a mean-field microkinetic model on RPBE//rev-vdW-DF2 (worse than guessing on published processes) predicts that [RhCl(CO)2]2 + O2 thermal ALD of Rh on an Rh(111) substrate (doses: 10 Pa for 2 s then 100 Pa for 10 s, with 5 s purges) (remark: this model missed its lab check; the model has no sink for the precursor's carbon, so any that stays limits growth; no growth of Rh; that may be false, as this functional puts deposition too far uphill) has a net areal density of Rh atoms added per cycle at 100 °C of 0.00 atoms/nm².